When a hexagonal Zr5Al4(30-34) slab in P6_3/mcm is calculated with r²SCAN, the work function is 4.0 eV.
When the (03-1) surface of Sc9Ti4N14 in P-1 is calculated with r²SCAN, the work function is 2.9 eV.
When a monoclinic Hf2Nb9Tc(010) slab in C2/m is calculated with r²SCAN, the work function is 4.5 eV.
When a cubic CuAuBe2(110) slab in Fm-3m is calculated with r²SCAN, the work function is 5.1 eV.